Computed values

r²SCAN+rVV10 predicts that La<sub>5</sub>YP<sub>6</sub>(010) surface [C2/m] (outermost layer La<sub>2</sub>P<sub>2</sub>, subsurface LaYP<sub>2</sub>) has an isotropic surface stress f (tensile positive) of 0.9 N/m.
r²SCAN gives the (001) surface of LiPN2 [I-42d] (ending in half a plane of N over LiP, from the bulk band edges) an electron affinity of 2.28 eV.
r²SCAN+rVV10 with HSE06 band edges predicts that antisite Mg on the Sn sublattice (MgSn) in ordered Mg<sub>0.5</sub>Zn<sub>0.5</sub>SnAs<sub>2</sub> [I-4] (2d (0, 0.5, 0.75), growth limit minimizing the defect's ΔH<sub>f</sub>) (remark: further charges may be stable) has an E<sub>f</sub>(q = -1, E<sub>F</sub> = E<sub>VBM</sub>) of 2.01 eV and an E<sub>f</sub>(q = -2, E<sub>F</sub> = E<sub>VBM</sub>) of 2.33 eV.
r²SCAN predicts that the (110) surface of Ag2BeSiS4 [I-4] (ending in half a plane of AgBe over S) has an isotropic surface stress f (tensile positive) of -0.1 N/m.
r²SCAN gives Pd<sub>5</sub>In<sub>3</sub>(201) surface [Pbam] (outermost layer Pd<sub>2</sub>In, subsurface PdIn) an isotropic surface stress f (tensile positive) of 2.5 N/m.
r²SCAN gives a dilute Mn solute in hcp Hf [P63/mmc] (remark: it replaces Hf) a solution enthalpy referenced to the pure solute element of 0.31 eV, a ΔH<sub>soln</sub> (at solute saturation) of 0.60 eV, a ΔV on adding the solute of -6.4 Å³ per solute atom and a magnetic moment m of the solute of 4.1 μ_B.
HSE06 gives the (001) surface of CuInSnSe4 [I-4] (ending in 2 Se over CuIn, from the bulk band edges) an electron affinity of 4.66 eV.
DD-RSH-CAM predicts that antisite Nb on the Li sublattice (NbLi) in ferroelectric LiNbO<sub>3</sub> [R3c] has an E<sub>ZPL</sub> (hole capture, initial charge +3) of 4.36 eV, a relaxation energy E<sub>rel</sub> (hole capture, initial charge +3) of 1.33 eV, an average vibrational quantum for hole capture by a center of charge +3 of 79 meV, a lower bound on the electron–phonon coupling strength (Huang–Rhys S) for hole capture at defect charge +3 of 16.7, a classical hole capture barrier from the configuration coordinate diagram (initial charge +3) of 1.73 eV and a photoluminescence peak energy for radiative recombination of a valence-band hole with the defect in charge state +3 of 3.03 eV.